With r²SCAN, we obtain for BaPtGe3 (space group I4mm) a mean interband ε2 from 800 to 2500 nm of 29.
Calculations on Ta5NbMn4 (space group P4/mmm) with r²SCAN yield a mean interband ε2 from 800 to 2500 nm of 29.
Calculations on Zr3PdPt2In2Ga (space group Amm2) with r²SCAN yield a mean interband ε2 from 800 to 2500 nm of 24.
Calculations on Ti2Nb3Si4 (space group P21/c) with r²SCAN yield a mean interband ε2 from 800 to 2500 nm of 40.
With r²SCAN, we obtain for AuZnAl (space group F-43m) a mean interband ε2 from 800 to 2500 nm of 25.
Calculations on Sc3RuC4 (space group Immm) with r²SCAN yield a mean interband ε2 from 800 to 2500 nm of 14.
With r²SCAN, we obtain for ZrTa2Sn (space group Cmcm) a mean interband ε2 from 800 to 2500 nm of 32.
Calculations on Ca5Pb3 (space group P63/mcm) with r²SCAN yield a mean interband ε2 from 800 to 2500 nm of 13.
Calculations on YRh2Sb (space group P21/m) with r²SCAN yield a mean interband ε2 from 800 to 2500 nm of 23.
With r²SCAN, we obtain for Zr3Cu4 (space group I4/mmm) a mean interband ε2 from 800 to 2500 nm of 25.
Calculations on Zr3RhIrAuZn3 (space group P-6) with r²SCAN yield a mean interband ε2 from 800 to 2500 nm of 43.
With r2SCAN+rVV10, we obtain for La6Si2Te3S (space group C2/m) a mean interband ε2 from 800 to 2500 nm of 5.8.
Calculations on La2RhPd2 (space group Amm2) with r²SCAN yield a mean interband ε2 from 800 to 2500 nm of 25.
Calculations on Sr3In2Ga3 (space group Cmcm) with r²SCAN yield a mean interband ε2 from 800 to 2500 nm of 23.
With r²SCAN, we obtain for SrAg6P2 (space group P4/mmm) a mean interband ε2 from 800 to 2500 nm of 31.
With r²SCAN, we obtain for TaMnNiPt (space group Pmmm) a mean interband ε2 from 800 to 2500 nm of 31.
Calculations on Nb2V4Si3C3 (space group C2/c) with r²SCAN yield a mean interband ε2 from 800 to 2500 nm of 42.
Calculations on Ti8In4BN3 (space group P-3m1) with r²SCAN yield a mean interband ε2 from 800 to 2500 nm of 31.
Calculations on NbRh2 (space group Cmmm) with r²SCAN yield a mean interband ε2 from 800 to 2500 nm of 48.
With r²SCAN, we obtain for Sr4InGa2 (space group R-3m) a mean interband ε2 from 800 to 2500 nm of 33.
With r²SCAN, we obtain for MgPd6Zn5 (space group Cmmm) a mean interband ε2 from 800 to 2500 nm of 15.
Calculations on PaFe2B6 (space group Immm) with r²SCAN yield a mean interband ε2 from 800 to 2500 nm of 33.
With r²SCAN, we obtain for LaRu2B6 (space group Immm) a mean interband ε2 from 800 to 2500 nm of 32.
With r²SCAN, we obtain for CaCu2Au10 (space group Fmmm) a mean interband ε2 from 800 to 2500 nm of 43.